Simulation summary

With DFT (PBEsol), we obtain for Al on the Pt site (site 2 of 2) in trigonal RhPt4Cu7 (P-3m1, #164) (6.25% Al substitution) a density of states N(E) averaged over approximately E_F ± 0.4 eV of 0.545 states/eV per atom.
Calculations on a neutral Zn vacancy (site 1 of 3) in orthorhombic Sr5Zn6 (Cmmm, #65) (supercell of 33 atoms) with DFT (PBEsol) yield a density of states N(E) averaged over approximately E_F ± 0.4 eV of 0.835 states/eV per atom.
Calculations on Co4Pt3Pd (P4/mmm) with r2SCAN meta-GGA yield a density of states N(E) averaged over approximately E_F ± 0.4 eV of 0.854 states/eV per atom, a spin polarisation in the vicinity of the Fermi level of -65.45 % and a maximum site-projected spin moment of 2.122 Bohr magnetons.
Calculations on Si substituting for As (next to 3 Hf and 3 Mn) in MnHfAs2 (P-3m1) (1 in 16) with r2SCAN meta-GGA yield a density of states N(E) averaged over approximately E_F ± 0.4 eV of 0.318 states/eV per atom, a spin polarisation in the vicinity of the Fermi level of 2.59 % and a maximum site-projected spin moment of 4.158 Bohr magnetons.
Calculations on a neutral Mn vacancy in rhombohedral Hf2MnCo3 (R-3m, #166) (supercell of 24 atoms) with HSE06 hybrid DFT yield a density of states N(E) averaged over approximately E_F ± 0.4 eV of 0.434 states/eV per atom, a spin polarisation in the vicinity of the Fermi level of -1.32 %, a total spin magnetic moment of the cell of 19.98 Bohr magnetons and a maximum site-projected spin moment of 3.285 Bohr magnetons.
With r2SCAN+SOC, we obtain for rhombohedral YScAsSe (R3m, #160) a density of states N(E) averaged over approximately E_F ± 0.4 eV of 0.458 states/eV per atom.
With r2SCAN+SOC, we obtain for Zr on the Nb site in A15 Nb3Sn (1 in every 24 substituted) (remark: doubtful: the cells may differ in a second way, such as a distortion that only some of them made, so their differences needn't come from the stated change) a density of states N(E) averaged over approximately E_F ± 0.4 eV of 1.103 states/eV per atom.
With DFT (PBEsol), we obtain for trigonal RuCu8Al3 (P3m1, #156) a density of states N(E) averaged over approximately E_F ± 0.4 eV of 0.371 states/eV per atom.
Calculations on orthorhombic TiAuAlGa (Pmmm, #47) with DFT (PBEsol) yield a density of states N(E) averaged over approximately E_F ± 0.4 eV of 0.484 states/eV per atom and a mixing energy relative to TiAuAl2 and TiAuGa2 in the P4/mmm structure of -1.850 meV per atom.
With HSE06 hybrid DFT, we obtain for a neutral Ir antisite on the vanadium site (site 1 of 3) in tetragonal V7Ir (I4/mmm, #139) (supercell of 32 atoms) a density of states N(E) averaged over approximately E_F ± 0.4 eV of 0.615 states/eV per atom.
With r2SCAN meta-GGA, we obtain for monoclinic Pt5Pd (P2/m, #10) a density of states N(E) averaged over approximately E_F ± 0.4 eV of 1.108 states/eV per atom.
Calculations on a neutral Pt interstitial in monoclinic Y2Pt6P (C2/m, #12) (supercell of 36 atoms) with DFT (PBEsol) yield a density of states N(E) averaged over approximately E_F ± 0.4 eV of 0.393 states/eV per atom.
With optB88-vdW, we obtain for tetragonal LaPd4P2 (P4_2/mnm, #136) a density of states N(E) averaged over approximately E_F ± 0.4 eV of 0.608 states/eV per atom.
With TM, we obtain for rhombohedral Zr6V5BiC2 (R3m, #160) (intermediate defect pair) (remark: doubtful: the cells may differ in a second way, such as a distortion that only some of them made, so their differences needn't come from the stated change) a density of states N(E) averaged over approximately E_F ± 0.4 eV of 1.103 states/eV per atom.
With r2SCAN+rVV10, we obtain for trigonal MnNb2S4Se2 (P3m1, #156) (remark: not the ground state) a density of states N(E) averaged over approximately E_F ± 0.4 eV of 0.404 states/eV per atom, a spin polarisation in the vicinity of the Fermi level of 22.15 % and a maximum site-projected spin moment of 3.381 Bohr magnetons.
Calculations on tetragonal Ta3Si2 (P4/mbm, #127) with r2SCAN meta-GGA yield a density of states N(E) averaged over approximately E_F ± 0.4 eV of 0.491 states/eV per atom.
With r2SCAN meta-GGA, we obtain for Mg on the Ag site in tetragonal Ca2Pd3AgAs4 (P-4m2, #115) (1 in every 4 substituted) a density of states N(E) averaged over approximately E_F ± 0.4 eV of 0.338 states/eV per atom.
Calculations on Zn on the Ni site in cubic Cr3Ni (Pm-3n, #223) (1 in every 8 substituted) with DFT (PBEsol) yield a density of states N(E) averaged over approximately E_F ± 0.4 eV of 1.305 states/eV per atom.
Calculations on Pb on the Sn site in rhombohedral Sr2Rh3Sn (R-3m, #166) (1 in every 4 substituted) with DFT (PBEsol) yield a density of states N(E) averaged over approximately E_F ± 0.4 eV of 0.677 states/eV per atom.
With r2SCAN+rVV10, we obtain for trigonal NbSn4S8Se2 (P-3m1, #164) a density of states N(E) averaged over approximately E_F ± 0.4 eV of 0.169 states/eV per atom.
With HISS, we obtain for a neutral Te vacancy (site 5 of 5) in trigonal HfTi4Te10 (P-3m1, #164) (supercell of 45 atoms) a density of states N(E) averaged over approximately E_F ± 0.4 eV of 0.344 states/eV per atom.
Calculations on rhombohedral Fe7Ni (R-3m, #166) with OFR2 yield a density of states N(E) averaged over approximately E_F ± 0.4 eV of 0.873 states/eV per atom, a spin polarisation in the vicinity of the Fermi level of -14.48 % and a maximum site-projected spin moment of 2.649 Bohr magnetons.
With DFT (PBEsol), we obtain for Zn on the Co site (next to 11 Co and 1 Si) in tetragonal Co8Si (I4/mmm, #139) (1 in every 24 substituted) a density of states N(E) averaged over approximately E_F ± 0.4 eV of 1.144 states/eV per atom, a spin polarisation in the vicinity of the Fermi level of -49.00 %, a total spin magnetic moment of the cell of 31 Bohr magnetons and a maximum site-projected spin moment of 1.462 Bohr magnetons.
With HSE12s, we obtain for a neutral Zn vacancy (8-fold site) in hexagonal CaCu2Zn9 (P6/mmm, #191) (supercell of 36 atoms) a density of states N(E) averaged over approximately E_F ± 0.4 eV of 0.247 states/eV per atom.
Calculations on Ti substituting for Nb in Nb2Rh9Zn (P4/mmm) (25% Ti) with v2-sregTM yield a density of states N(E) averaged over approximately E_F ± 0.4 eV of 0.837 states/eV per atom.
With HSEsol, we obtain for a neutral Au-on-Cu antisite (next to 1 Cu, 1 In and 6 Sn) in Au2Cu3InSn6 (Cm) (36-atom cell) a density of states N(E) averaged over approximately E_F ± 0.4 eV of 0.295 states/eV per atom.
Calculations on BaZn2Al (R-3m) with HSE06 hybrid DFT yield a density of states N(E) averaged over approximately E_F ± 0.4 eV of 0.537 states/eV per atom.
With HSE03, we obtain for a neutral Pd antisite on the Sn site in hexagonal ZrPdSn (P6_3/mmc, #194) (supercell of 36 atoms) a density of states N(E) averaged over approximately E_F ± 0.4 eV of 0.446 states/eV per atom.
Calculations on tetragonal TaZn2Ga4 (I4/mmm, #139) with DFT (PBEsol) yield a density of states N(E) averaged over approximately E_F ± 0.4 eV of 0.358 states/eV per atom.
Calculations on In on the Ge site in a sheet of SnGeTe3 (1 in every 6 substituted) with DFT (PBEsol) (remark: doubtful: the average over energy may be far from the value at the Fermi level itself, and can even change the other way) yield a density of states N(E) averaged over approximately E_F ± 0.4 eV of 0.391 states/eV per atom.
With HSE06 hybrid DFT, we obtain for cubic Yb2MnSe4 (Fd-3m, #227) a density of states N(E) averaged over approximately E_F ± 0.4 eV of 0.043 states/eV per atom, a spin polarisation in the vicinity of the Fermi level of 100 % and a maximum site-projected spin moment of 4.271 Bohr magnetons.
Calculations on trigonal Sn2Si9C (P3m1, #156) with DFT (PBEsol) yield a density of states N(E) averaged over approximately E_F ± 0.4 eV of 0.173 states/eV per atom.